Task: estimate the transition-state theory on r²SCAN+rVV10 result for the reaction MoCl5 → MoCl4* + Cl* at a full inhibitor layer of butylphosphonic acid (bound by BuPO3H2 → PC4H10O3* + ½ H2; 5.9 per nm²), less one molecule per cell, on bare molybdenum(110) (in-plane cell area 1.54 nm², pressure of the gas 10 Pa) (remark: not checked against measurements; a product has no bond to the surface, and might desorb; an unconfirmed saddle; each molecule is taken to wait as the bound ion; the inhibitors move aside, over an unknown barrier; the reference layer relaxed to a lower form; with estimated vibrations).
Answer: log10 of the rate constant of the reverse reaction in s⁻¹ at 400 °C 3.6

Task: estimate the TASK on r²SCAN geometries result for ZnO:F (P6_3mc, N_F = 8.8×10²⁰ cm⁻³, substitutional on 2.08% of the O sublattice) (periodically doped with neutral impurities, r2SCAN cell parameters from before doping, excluding SOC) (remark: not checked against measurements).
Answer: penetration of the Fermi level into the conduction band of the impurity-free host with as many electrons in a uniform positive background 0.987 eV

Task: estimate the r2SCAN result for Ge on C's site next to a vacancy of C in C in Fd-3m (net spin 1 μB at charge +1 and 2 μB at charge 0) (remark: such energies were too low in their lab check).
Answer: vertical emission energy for recombination of a conduction band electron with the defect in charge state +1 4.13 eV, vertical photoionization energy for electron emission from charge state 0 4.19 eV, vertical luminescence energy for valence-band hole capture, initial defect charge 0 0.17 eV and E_opt (vertical), hole photoionization to the valence band from charge +1 0.23 eV

Q: What does HSE06 give for interstitial O in amorphous In-Zn oxide (In:Zn = 1:1) (at a site where it rests at charge 0 as a peroxide ion, with O bonded to Zn at 1.99 Å, Zn at 2.16 Å, In at 2.21 Å, and O bonded to Zn at 2.12 Å, Zn at 2.19 Å, In at 2.30 Å, Fermi level at the conduction band minimum, against ½O2) (remark: a learned potential made the glass; not checked against measurements, and a related check on crystals missed; a single hole may be bound too weakly; one site in one model)?
A: The defect formation energy E^f[X^q] for q = -1 is 0.70 eV.

Q: What does rev-vdW-DF2 give for the band of the antisymmetric C-H stretch of CH3 bonded to N (the higher in wavenumber of 2 such; 3 modes per cell) at the reacting site after the step Si-H* + HfCp(NMe2)3 → Si-Hf(C5H5)(NMe2)2* + HNMe2 on H–Si(100)(2×1) with one Si–H bond per dimer atom (1.2 nm² supercell) (remark: the product may have lower forms)?
A: The intensity-weighted harmonic frequency ΣI_iω_i/ΣI_i is 3000 cm⁻¹.

Q: What does ωB97M-V//r²SCAN+rVV10 give for the reaction O-H* + HfCp(NMe2)3 → O-Hf(C5H5)(NMe2)2* + HNMe2 (HfCp(NMe2)3 = (cyclopentadienyl)tris(dimethylamido)hafnium) on hydroxylated monoclinic ZrO2(-111) facet bearing 4.5 bridging OH groups per square nanometer (1.33 nm² surface unit cell) (remark: not checked against measurements)?
A: The reaction energy to the adsorbed products, relative to the separated reactants is -4.47 eV, the energy of the separated products relative to the separated reactants is -2.98 eV and the energy of desorption of the volatile product is 1.49 eV.

Q: What does r²SCAN+rVV10 give for the reaction Et* → CH2=CH2* + H* (ligand's decomposition on a metal; following C2H6 → Et* + H) on bare Ru(0001) (1.01 nm² cell)?
A: The Bader charge of reacting H (TS) is -0.05 e.

Q: What does r²SCAN+rVV10 give for the reaction [C2H3O2]* + MoO2Cl2 → Cl* + [C2H3O2]MoO2Cl at a full inhibitor layer of acetic acid (bound by AcOH + OH* → C2H3O2* + H2O; 0.7 per nm²) on methylated amorphous SiO2 with 2.8 × 10¹⁴ Si-CH3/cm² and 1.4 × 10¹⁴ OH/cm² (SiOCH model) (1.45 nm² surface unit cell) (remark: an unconfirmed saddle; one patch of a glass that a learned potential made; the slab may have a lower form)?
A: The q_Bader of the reacting Si atom at the transition state is 3.28 e, the q_Bader of the reacting O atom at the transition state is -1.22 e, the q_Bader of the reacting Mo atom at the transition state is 2.56 e and the q_Bader of the reacting Cl atom at the transition state is -0.74 e.

Q: What does r2SCAN give for Mg_Al at the Σ3 (112)[1-10] STGB in CsCl-type NiAl (most stable site, solute coverage of 1 atom per 0.80 nm²)?
A: The nearest Ni neighbour distance from the Mg solute is 2.51 angstrom, the nearest Al neighbour distance from the Mg solute is 2.62 angstrom, the Bader charge of solute Mg is 1.58 e and the Voronoi cell volume of the Mg solute is 12.9 Å³.

Task: estimate the r²SCAN+SOC + Boltzmann transport with a constant mean free path result for Ru12Sc2P7 in P-6 (geometry optimized at the r²SCAN level) (remark: the same calculation in r2SCAN missed its lab check; so anisotropic that a polycrystal's value can lie far from the mean).
Answer: apparent carrier density 1/(e·abs(⟨RH⟩)) at 295 K 1.12 ×10²² cm⁻³ and Hall mobility at 295 K divided by the mean free path in nm 2.02 cm2/V·s

Task: estimate the RPBE//rev-vdW-DF2 result for the dissociation of adsorbed Nb(CO)2 into adsorbed Nb(CO) and CO on the Si-terminated NbSi2(10-12) surface (remark: this method puts whole depositions too far uphill; the surface itself rearranges).
Answer: reaction energy E_rxn, non-interacting separate adsorbates 0.28 eV

Q: What does r²SCAN on PBEsol geometries give for randomly distributed O interstitials in NiSi2 (nickel disilicide) in Fm-3m (concentration of 2.9 per 100 host sites)?
A: The approximate Ni share of the projected DOS at the Fermi level is 65 %, the approximate Si share of the projected DOS at the Fermi level is 34 % and the approximate O share of the projected DOS at the Fermi level is 1 %.

Q: What does PBEsol on r²SCAN geometries give for titanium diffusion via vacancies in W2C (ditungsten carbide) in P-31m (at a W lattice site with a paired W vacancy, rich limits bounded by the pure elements or by spontaneously forming vacancies, no competing compounds included) (remark: the same calculation in r2SCAN missed its lab check; diffusion in real samples may be far faster)?
A: The Q with thermal equilibrium vacancies (W-rich limit) is 4.92 eV and the Q with thermal equilibrium vacancies (C-rich limit) is 4.82 eV.

Task: estimate the optB88-vdW//rev-vdW-DF2 result for MoCl5 on Si-terminated hexagonal MoSi2(10-11) (remark: the same calculation in rev-vdW-DF2 missed its lab check; the surface itself rearranges).
Answer: binding energy to the surface (negative if bound) -3.00 eV and formation energy relative to Mo(s), HCl(g) and H2(g) -4.02 eV

Task: estimate the binary-encounter-Bethe (BEB) theory on Hartree-Fock orbitals with an ωB97M-V threshold result for gaseous GeH2(OH2) (name: aquadihydridogermanium) (remark: not checked against measurements).
Answer: total electron ionization cross section at 70 eV 7.22 Å², total electron ionization cross section at 100 eV 6.75 Å², total electron ionization cross section at 200 eV 5.10 Å², total electron ionization cross section at 500 eV 2.90 Å² and total electron ionization cross section at 1000 eV 1.74 Å²

Q: What does r2SCAN give for RuAl (ruthenium aluminide) in Pm-3m ([110] tensile deformation with full transverse and shear relaxation) (remark: run without spin, though a magnetic state lies lower at the highest stress; past the first instability in r2SCAN)?
A: The transverse strain perpendicular to the loading direction and to [001] at 32.5% tensile strain is -4.1 %.

Task: estimate the harmonic transition-state theory on r²SCAN+rVV10//rev-vdW-DF2 result for the reaction Ti(CH3CH(CH3)O)3(CH3C(CH3)O)* → Ti(CH3CH(CH3)O)3* + CH3C(CH3)O* on Al-terminated Al3Ti(110) (remark: the same calculation in rev-vdW-DF2 missed its lab check on barriers).
Answer: log10 of the forward rate coefficient in s⁻¹ at 200 °C 1.5, log10 of the forward rate coefficient in s⁻¹ at 300 °C 3.6, log10 of the forward rate coefficient in s⁻¹ at 400 °C 5.1 and log10 kb (s⁻¹ per site, unit coverages) at 300 °C 7.2

Task: estimate the harmonic transition-state theory on rev-vdW-DF2 result for the elementary step Ta(CH3)2Cl* → Ta(CH3)2* + Cl* on the N-terminated (10-11) surface of ε-phase TaN (remark: this method missed its lab check on barriers).
Answer: log10 of the forward rate coefficient in s⁻¹ at 200 °C 10.5, log10 of the forward rate coefficient in s⁻¹ at 300 °C 11.0, log10 of the forward rate coefficient in s⁻¹ at 400 °C 11.3 and log10 kb (s⁻¹ per site, unit coverages) at 300 °C 6.7

Task: estimate the r²SCAN+rVV10 result for Pca2₁ ZrO2 with 3.12% Mg on cation sites, compensated by vacancies on 1.56% of O sites ((111) film with εxx = εyy = +3% in the film plane, one quasirandom Zr31MgO63 supercell, monodomain, index 1 for the long axis, index 3 for the polarization direction relative to fluorite) (remark: not checked against measurements; the polar phase is strongly distorted).
Answer: C11 217 GPa, C22 353 GPa, C33 367 GPa, C23 107 GPa, C13 54 GPa and C12 75 GPa

Task: estimate the rev-vdW-DF2 result for β-PtI2 in P21/c.
Answer: average volume per atom 32.8 Å3/atom

Task: estimate the scalar-relativistic r²SCAN result for a single gas-phase pair of neutral Xe and Lu atoms (lowest-energy state found, separate α and β spatial orbitals).
Answer: twice the total spin projection (2S_z) at 3.5 Å 1 and twice the total spin projection (2S_z) at 3.75 Å 1

Task: estimate the r2SCAN result for the midpoint of the slip by 1/6[11-2] on (111) in a random fcc Cu0.917Al0.083 alloy (without segregation) (remark: rough).
Answer: fault-normal expansion 0.05 angstrom

Task: estimate the HSE06 on r²SCAN+rVV10 geometries result for a T-phase (P42/nmc) HfO2 (112) film with 8 layers of metal ions and vacuum on both sides (indexed with a = 3.6 Å, b = 3.6 Å, c = 5.2 Å, 1 × (O → NH) per 36 Å² on each surface) (remark: not checked against measurements; it may have no barrier to the lower form; only metastable).
Answer: surface energy σ (mean of both faces, relative to the crystal and free NH3 and H2O at 0 K) 2.03 J m⁻², energy measured from bulk monoclinic (P21/c) and reservoirs of free NH3 and H2O at 0 K 730.0 meV per cation and reaction energy relative to the bare film per O replaced by NH, with NH3 consumed and H2O released (negative if favorable) 0.773 eV

Task: estimate the r2SCAN result for Nb (niobium) in Im-3m (under (123)[11-1] shear, all other stress components relaxed) (remark: the structure may change to another form before the highest stress).
Answer: shear-induced dilatation at 17.5% shear strain 0.7 %, shear-induced dilatation at 21% shear strain 1.1 %, shear-induced dilatation at 24.5% shear strain 1.5 % and shear-induced dilatation at 26.2% shear strain 1.7 %